Computed values

Calculations on one impact of a neutral 5 eV H atom on reconstructed F-terminated a-Al₂O₃ surface (incidence normal to the surface, impact site 0.1 Å from the uppermost Al atom, passing 0.84 Å from F sitting 1.3 Å above the top and 0.10 Å from Al sitting at the top, target at 0 K, depths relative to the host's topmost atom, positive down) with r²SCAN molecular dynamics (remark: one trajectory, not a mean; a learned potential made the glass) yield a depth of the projectile (at 0.3 fs) of -4.03 Å, a depth of the projectile (at 2.3 fs) of -3.40 Å, a depth of the projectile (at 4.4 fs) of -2.78 Å, a depth of the projectile (at 6.5 fs) of -2.17 Å, a depth of the projectile (at 9.1 fs) of -1.52 Å and a depth of the projectile (at 11.4 fs) of -1.19 Å. Calculations on one impact of a neutral 5 eV F atom on clean Mo(110) (normal incidence, impact parameters 0.87 Å to top-layer Mo and 0.84 Å to Mo at depth 2.1 Å, slab at 0 K, depth measured from the topmost host atom, positive inward) with r²SCAN molecular dynamics (remark: one trajectory, not a mean) yield a depth of the projectile (at 1 fs) of -2.91 Å, a depth of the projectile (at 8 fs) of -2.28 Å, a depth of the projectile (at 14.5 fs) of -1.64 Å, a depth of the projectile (at 21 fs) of -1.14 Å, a depth of the projectile (at 23.7 fs) of -1.07 Å and a depth of the projectile (at 32.1 fs) of -1.17 Å. Calculations on one impact of a neutral 35 eV Ar atom on WSe₂ in the monolayer limit (incidence: normal, aim offset: 0.1 Å from center of widest top-layer gap, impact parameters: 1.81 Å (Se, top) and 1.94 Å (Se, top), slab: 0 K, depth origin: highest host atom (negative = above)) with r²SCAN molecular dynamics (remark: one trajectory, not a mean) yield a depth of the projectile (at 28.4 fs) of -0.20 Å, a depth of the projectile (at 36.9 fs) of 0.44 Å, a depth of the projectile (at 83.9 fs) of 2.41 Å, a depth of the projectile (at 186 fs) of 2.66 Å, a depth of the projectile (at 237.3 fs) of 5.28 Å and a depth of the projectile (at 265.1 fs) of 7.24 Å. Calculations on one impact of a neutral 25 eV Ar atom on bare TiN(100) surface (at normal incidence, aiming point 0.1 Å from the highest-lying atom (N), impact line 0.10 Å from top N and 0.10 Å from Ti 2.2 Å deeper than the top, slab temperature 0 K, depths taken below the host's highest atom, negative above it) with r²SCAN molecular dynamics (remark: one trajectory, not a mean) yield a depth of the projectile (at 54.3 fs) of -0.94 Å, a depth of the projectile (at 70.4 fs) of -1.53 Å, a depth of the projectile (at 83.9 fs) of -2.10 Å, a depth of the projectile (at 97.6 fs) of -2.69 Å, a depth of the projectile (at 124 fs) of -3.84 Å and a depth of the projectile (at 138.6 fs) of -4.48 Å. With r²SCAN molecular dynamics, we obtain for one impact of a neutral 15 eV Ar atom on free-standing single-layer hexagonal BN (incidence angle 0°, b = 0.71 Å from the top B and b = 0.73 Å from the top N, T_slab = 0 K, depth below the uppermost host atom, negative above) (remark: one trajectory, not a mean) a depth of the projectile (at 1.3 fs) of -3.44 Å, a depth of the projectile (at 8.9 fs) of -2.79 Å, a depth of the projectile (at 16.6 fs) of -2.15 Å, a depth of the projectile (at 26.4 fs) of -1.48 Å, a depth of the projectile (at 28.2 fs) of -1.39 Å and a depth of the projectile (at 65.7 fs) of -1.34 Å. With r²SCAN molecular dynamics, we obtain for one impact of a neutral 50 eV Ar atom on β-Si₃N₄(0001) covered with OH (6.0 nm⁻²) and NH (6.0 nm⁻²) (incidence along the normal, b = 0.96 Å to O at height 1.2 Å above the top and b = 1.84 Å to H at height 1.1 Å above the top, aimed 0.1 Å from the highest Si atom, slab at 0 K, depths referenced to the host's highest atom, positive below, negative above) (remark: one trajectory, not a mean) a depth of the projectile (at 0.8 fs) of -4.36 Å, a depth of the projectile (at 5 fs) of -3.71 Å, a depth of the projectile (at 9.2 fs) of -3.06 Å, a depth of the projectile (at 13.4 fs) of -2.43 Å, a depth of the projectile (at 18.9 fs) of -1.74 Å and a depth of the projectile (at 25.7 fs) of -1.12 Å. Calculations on one impact of a neutral 25 eV Ar atom on α-quartz SiO2(0001) with 9.7 geminal silanols per nm², after 6.3 exchanges per nm² of OH for F (incident along the normal, on a line that passes 0.42 Å from F at the top and 1.70 Å from H 0.1 Å below the top, slab at 0 K, depths below the host's highest atom, negative above it) with r²SCAN molecular dynamics (remark: one trajectory, not a mean) yield a depth of the projectile (at 1.2 fs) of -3.20 Å, a depth of the projectile (at 7.1 fs) of -2.55 Å, a depth of the projectile (at 13 fs) of -1.91 Å, a depth of the projectile (at 20.4 fs) of -1.22 Å, a depth of the projectile (at 34 fs) of -0.64 Å and a depth of the projectile (at 50.2 fs) of -0.24 Å. With r²SCAN molecular dynamics, we obtain for one impact of a neutral 25 eV F atom on bare Si(100), with buckled dimers (p(2×2)) (incident along the normal, aimed at a point 0.1 Å from the highest Si atom, on a line that passes 0.10 Å from Si at the top and 1.82 Å from Si 1.4 Å below the top, slab at 0 K, depths below the host's highest atom, negative above it) (remark: the pseudopotentials make the closest collision's repulsion too low; the slab is thin for this impact; one trajectory, not a mean) a depth of the projectile (at 39.8 fs) of -1.59 Å. Calculations on one impact of a neutral 50 eV Ar atom on clean Cu(111) (55° off normal, 0 K slab, initial line of flight 1.26 and 0.38 Å from two Cu atoms of the top layer, depth z positive into the slab from the outermost host atom) with r²SCAN molecular dynamics (remark: one trajectory, not a mean) yield a depth of the projectile (at 26.1 fs) of -1.63 Å, a depth of the projectile (at 30.7 fs) of -1.36 Å, a depth of the projectile (at 41.4 fs) of -1.23 Å, a depth of the projectile (at 56.2 fs) of -2.12 Å, a depth of the projectile (at 71.5 fs) of -3.24 Å and a depth of the projectile (at 86.8 fs) of -4.37 Å. With r²SCAN molecular dynamics, we obtain for one impact of a neutral 25 eV Xe atom on m-HfO₂(1̄11) fluorinated to 18.3 F atoms/nm² (0° off-normal, 0 K slab, initial line of flight 1.14 Å from F (1.0 Å above z = 0) and 1.30 Å from Hf (0.5 Å below), depth z positive into the slab from the outermost host atom) (remark: one trajectory, not a mean) a depth of the projectile (at 66.1 fs) of -1.04 Å, a depth of the projectile (at 90.1 fs) of -0.71 Å, a depth of the projectile (at 165.1 fs) of -1.32 Å, a depth of the projectile (at 222.1 fs) of -2.49 Å, a depth of the projectile (at 249.1 fs) of -3.11 Å and a depth of the projectile (at 303.1 fs) of -4.38 Å.